DFT results

At the PET-OMat-S (machine-learned potential) level, Ti2PtNiAl2 (P-6m2) shows a mean atomic volume of 14.8 A^3/atom.
According to PET-OMAD-S (machine-learned potential), BaPtZn3 (I4mm, no. 107) has an elastic tensor component C44 of 28.44 GPa, a Poisson's ratio (Voigt–Reuss–Hill average) of 0.354, a polycrystalline P-wave velocity of 3.220 km s⁻¹, a polycrystalline transverse sound velocity of 1.532 km s⁻¹ and a θ_D from elastic constants of 186.8 K.
According to HISS, BaHgIn3 (I-4m2, no. 119) has an elastic tensor component C33 of 71.86 GPa, an elastic tensor component C44 of 16.20 GPa, a Poisson's ratio (Voigt–Reuss–Hill average) of 0.311, a polycrystalline P-wave velocity of 2.861 km s⁻¹, a polycrystalline transverse sound velocity of 1.498 km s⁻¹ and a θ_D from elastic constants of 161.8 K.
At the r²SCAN+rVV10+SOC level, Cu4Zn2Si2Se5S3 (P1, no. 1) (remark: doubtful: it includes the strain energy of another functional's geometry) shows an alloy formation enthalpy from the Pmn21 parent compounds Cu2ZnSiS4 and Cu2ZnSiSe4 of 1.881 meV per atom.
According to r²SCAN+SOC, CaMgIn (P4/nmm, no. 129) (pressure: 1 GPa) has a mean atomic volume of 27.1 A^3/atom.
According to r2SCAN, TiMo7 (P4/mmm) (-3% biaxial strain in the (001) plane) has a strain perpendicular to the (001) plane of 2.170 %.
At the PBEsol+SOC level, CoPtCu (P4/nmm) shows an electronic DOS in a window of about ±0.2 eV centered on the Fermi energy of 0.790 states/eV per atom, a largest on-site spin moment of 1.789 Bohr magnetons and a largest orbital moment magnitude on any atom of 0.066 Bohr magnetons.
According to r²SCAN+D3(BJ), SbAsSSe2 (C2/m, no. 12) has a highest phonon frequency at q = 0 for the cell used in the calculation of 252.2 1/cm.
At the r2SCAN level, Au4Se4Br3Cl (P1, no. 1) shows a cell parameter a of 6.094 angstrom, a lattice constant b of 7.451 angstrom, a unit cell dimension c of 8.048 angstrom, a calculated density of 6.631 g/cm^3 and a ⟨d_NN⟩ of 2.408 angstrom.
At the MS-PBEl level, Pt5AlSn (P4/mmm, no. 123) shows an electronic DOS in a window of about ±0.2 eV centered on the Fermi energy of 0.443 states/eV per atom.
According to r2SCAN, SrCu2F6 (P-31m) has a ΔE_f of -2.54 eV atom⁻¹.
At the PBEsol level, tetragonal lead titanate (ε_biax = +1% in the (110) plane) shows a calculated VBM–CBM gap of 1.71 eV.
According to PBEsol+D3, Al3PSb2 (I-4m2, no. 119) has a mean atomic volume of 25.9 A^3/atom.
According to HSE06, Hf2Cr3Pt (R-3m, no. 166) has a ΔE_f of 0.24 eV atom⁻¹.
At the PBE0+SOC level, Cs2Ga2SeTe3 (C2, no. 5) shows a calculated VBM–CBM gap of 2.68 eV.
At the PBEsol level, AgZrPd2 (P4/mmm, no. 123) shows a calculated density of 10.24 g/cm^3, a ⟨d_NN⟩ of 2.807 angstrom, a cell parameter a of 3.415 angstrom, a unit cell dimension c of 5.727 angstrom and an average nearest-neighbor distance at the 8-coordinate Ag site of 2.807 angstrom.
According to r2SCAN, NbMo (Cmmm) has an electronic DOS in a window of about ±0.2 eV centered on the Fermi energy of 0.610 states/eV per atom, a ⟨v_F⟩ of 7.709 10⁵ m/s, a Hill-averaged shear modulus G_H of 71.03 GPa, a polycrystalline Young's modulus (Hill) of 192.8 GPa, a Poisson's ratio (Voigt–Reuss–Hill average) of 0.357 and a polycrystalline P-wave velocity of 5.832 km s⁻¹.
At the OFR2 level, TiVZn4 (P4/mmm) shows an electronic DOS in a window of about ±0.2 eV centered on the Fermi energy of 0.597 states/eV per atom.
According to r2SCAN, EuY2O4I (P4/mmm, no. 123) (cell parameters taken from EuSb2O4I) has a largest on-site spin moment of 6.053 Bohr magnetons.
According to HSE06, Na2TiCrSe4 (P2/m, no. 10) has a ΔE_f of -1.24 eV atom⁻¹.
According to evGW0@PBEsol, KClF2 (P6_3/mmc, no. 194) has a calculated VBM–CBM gap of 8.36 eV.
According to HSE06, Sr2PdPtH8 (C2/m, no. 12) has a ΔE_f of -0.54 eV atom⁻¹.
According to r²SCAN+D3(BJ)-ATM+SOC, Sc3LiIn3Si2 (P-62m) (on the lattice of Sc3CuIn3Si2) has an electronic DOS in a window of about ±0.2 eV centered on the Fermi energy of 0.419 states/eV per atom.
According to r2SCAN, Fr2AgAu5S4 (P-1, no. 2) has a harmonic mean of the directional hole effective masses of 0.549 m_e, a Hill-averaged shear modulus G_H of 5.50 GPa, a polycrystalline Young's modulus (Hill) of 14.27 GPa, a highest phonon frequency at q = 0 for the cell used in the calculation of 338.8 1/cm, a Poisson's ratio (Voigt–Reuss–Hill average) of 0.297 and a polycrystalline P-wave velocity of 1.599 km s⁻¹.
At the PBEsol level, BaCaW2O8 (I-4) (remark: doubtful) shows a harmonic mean of the directional hole effective masses of 2.373 m_e.
According to HSEsol, YNi2 (Fd-3m, no. 227) has a calculated VBM–CBM gap of 0.00 eV.
At the HSE06 level, Sr3GeO5 (P-43m, no. 215) (pressure: 20 GPa) shows a cell parameter a of 5.037 angstrom, a calculated density of 5.398 g/cm^3, a ⟨d_NN⟩ of 2.022 angstrom, a shortest O nearest-neighbour distance of 1.706 angstrom, a first-shell O bond distance (max.) of 2.656 angstrom and a relative change in volume ΔV/V_0 of -14.58 %.
At the optPBE-vdW level, Ga2Al2AsP3 (P3m1) shows a mean atomic volume of 21.7 A^3/atom.
At the r2SCAN level, IrCoAl2 (Fm-3m, no. 225) shows an electronic DOS in a window of about ±0.2 eV centered on the Fermi energy of 0.408 states/eV per atom, a ⟨v_F⟩ of 3.362 10⁵ m/s, a Drude plasma energy ħω_p averaged over directions of 4.126 eV and a directionally averaged resistivity–mean free path product of 19.14 10⁻¹⁶ Ω m².
According to HSE06, Au2Al2STeSe2 (C2, no. 5) has a calculated VBM–CBM gap of 2.03 eV.
At the PBEsol+U level, ScLiO2 (P63/mmc) shows a harmonic mean of the directional hole effective masses of 1.130 m_e.
According to HSE06+D3(BJ), Hf2SnS3Se3 (P3m1) (+3% biaxial strain in the (0001) plane, other dimensions held) has a calculated minimum direct energy gap of 1.972 eV, a total energy per atom referenced to zero strain of 20.10 meV per atom and an average in-plane stress (tensile positive) of 4.611 GPa.